| Formula | Symmetry | System | Method | Remark | Result |
|---|---|---|---|---|---|
| intermetallic Ti$_2$TaCu$_6$ | P6/mmm, No. 191 | Li substituting for Cu, doped with 16.7% lithium | HSE06 | - | density of states N(E) averaged over approximately E$_F$ ± 0.4 eV 0.448 states/eV per atom |
| MnNiS$_4$ (manganese nickel sulfide) | - | P substituting for S (next to 1 Mn and 2 Ni) in a sheet, on 1 of 24 sublattice sites | PBEsol | doubtful: the moment doesn't fit the electron count, so bands are partly filled on this k-mesh | density of states N(E) averaged over approximately E$_F$ ± 0.4 eV 0.405 states/eV per atom; spin polarization near E$_F$ -13.56 %; total spin moment per cell 16.12 μB; maximum local spin moment 2.560 μB |
| AuBa8N2 | C2/m, no. 12 | strontium replacing barium (6-fold site), 6.25% Sr-doped | r2SCAN | - | density of states N(E) averaged over approximately E$_F$ ± 0.4 eV 0.832 states/eV per atom |
| Nb2AlC MAX phase | P63/mmc | Ca substituting for Nb, 25% Ca | r2SCAN | - | density of states N(E) averaged over approximately E$_F$ ± 0.4 eV 0.506 states/eV per atom |
| InAlAs$_2$ (indium aluminum arsenide) | Amm2, No. 38 | Si substituting for As (next to 1 As), on 1 of 18 sublattice sites | PBEsol | - | density of states N(E) averaged over approximately E$_F$ ± 0.4 eV 0.301 states/eV per atom |
| intermetallic Pd$_5$Al$_6$ | C2/m, No. 12 | Zn substituting for Al (12-fold site), on 1 of 30 sublattice sites | r2SCAN | - | density of states N(E) averaged over approximately E$_F$ ± 0.4 eV 0.308 states/eV per atom |
| K$_2$NbSnO$_6$ (potassium niobium tin oxide) | Fm$\bar{3}$m, No. 225 | Ta substituting for Nb, on 1 of 4 sublattice sites | r2SCAN | - | density of states N(E) averaged over approximately E$_F$ ± 0.4 eV 0.491 states/eV per atom |
| VRuMo$_2$O$_{10}$ (vanadium ruthenium molybdenum oxide) | P4, No. 75 | neutral O-site vacancy (next to 1 V), 28 atoms/cell | HSE06 | - | density of states N(E) averaged over approximately E$_F$ ± 0.4 eV 0.081 states/eV per atom; maximum local spin moment 1.459 μB |
| HfWTi3C5 | R3m | neutral Ti vacancy (site 3 of 3), 40-atom cell | r2SCAN | - | density of states N(E) averaged over approximately E$_F$ ± 0.4 eV 0.300 states/eV per atom |
| Nb$_3$As$_2$P | Imm2, No. 44 | neutral Nb-site vacancy (site 2 of 4), 36 atoms/cell | HSE06 | - | density of states N(E) averaged over approximately E$_F$ ± 0.4 eV 0.325 states/eV per atom |
| TaNb$_2$MoS$_8$ (tantalum niobium molybdenum sulfide) | P$\bar{6}$m2, No. 187 | Sc substituting for Ta, on 1 of 4 sublattice sites | HSE06+D3(BJ) | - | density of states N(E) averaged over approximately E$_F$ ± 0.4 eV 0.166 states/eV per atom; spin polarization near E$_F$ -52.55 %; maximum local spin moment 0.630 μB |
| W$_3$VS$_5$Se$_3$ | P3m1, No. 156 | neutral interstitial H, 36 atoms/cell | v2-sregTM | - | density of states N(E) averaged over approximately E$_F$ ± 0.4 eV 0.141 states/eV per atom; spin polarization near E$_F$ -6.30 %; total spin moment per cell 1.403 μB; maximum local spin moment 0.454 μB |